Relaxed structures from a DFT study of the reaction SiH2Cl2* → SiHCl2* + H* on Si-terminated C54-TiSi2(111) precovered with 5.9 I per nm²

They can include metastable forms and reference structures, such as a clean host or a free molecule. Learned potentials proposed many of the starting structures, and made any amorphous part.

A slab (I8Si48Ti24), relaxed in rev-vdW-DF2 with the first 30 atoms held:
80
Lattice="11.8869 0 0 -3.2621 11.4608 0 0 0 25" pbc="T T F"
Si 0.07 2.651 6
Si 6.014 2.651 6
Si 2.945 6.471 6
Si 8.889 6.471 6
Si -0.123 10.292 6
Si 5.82 10.292 6
Si 3.042 1.896 6.934
Si 8.986 1.896 6.934
Si -0.026 5.716 6.934
Si 5.917 5.716 6.934
Si 2.849 9.536 6.934
Si 8.792 9.536 6.934
Ti 5.072 0.384 7.256
Ti 11.016 0.384 7.256
Ti 2.004 4.204 7.256
Ti 7.947 4.204 7.256
Ti -1.065 8.024 7.256
Ti 4.879 8.024 7.256
Ti -0.968 3.448 8.19
Ti 4.975 3.448 8.19
Ti 1.907 7.269 8.19
Ti 7.85 7.269 8.19
Ti -1.162 11.089 8.19
Ti 4.782 11.089 8.19
Si 1.062 1.936 8.512
Si 7.005 1.936 8.512
Si 3.937 5.757 8.512
Si 9.88 5.757 8.512
Si 0.868 9.577 8.512
Si 6.812 9.577 8.512
Si 3.991 1.226 9.442
Si 9.926 1.184 9.445
Si 0.916 5.047 9.434
Si 6.829 5.026 9.441
Si -2.158 8.846 9.43
Si 3.772 8.864 9.437
Si 8.833 3.441 9.698
Si 2.907 3.466 9.733
Si -0.147 7.29 9.723
Si 5.764 7.301 9.723
Si 2.723 11.108 9.747
Si 8.669 11.087 9.685
Si 8.79 6.539 10.487
Si -0.226 10.356 10.527
Si -0.007 2.721 10.555
Si 5.922 2.671 10.607
Si 2.847 6.489 10.597
Si 5.716 10.284 10.622
Ti 7.961 1.133 11.097
Ti 1.993 1.17 11.063
Ti -1.085 4.995 11.058
Ti 4.88 4.966 11.146
Ti 1.805 8.791 11.134
Ti 7.791 8.806 11.116
Ti 10.9 0.326 11.855
Ti 4.992 0.476 11.999
Ti 7.873 4.143 11.968
Ti 1.846 4.253 11.991
Ti 4.793 8.037 11.987
Ti -1.17 8.052 11.989
Si 3.832 2.729 12.143
Si 0.796 6.531 12.145
Si 9.898 2.648 12.225
Si 6.796 6.487 12.223
Si -2.202 10.375 12.199
Si 3.703 10.35 12.194
Si 9.126 6.232 12.827
Si 0.364 2.223 12.893
Si 0.129 10.079 12.88
Si 5.927 2.966 13.186
Si 2.951 6.655 13.159
Si 5.809 10.646 13.223
I 6.11 7.571 14.57
I 9.021 3.548 14.655
I 1.323 3.663 14.805
I 1.212 11.325 14.848
I -1.591 7.472 14.859
I 5.305 3.531 15.611
I 2.431 7.143 15.64
I 5.377 11.186 15.684
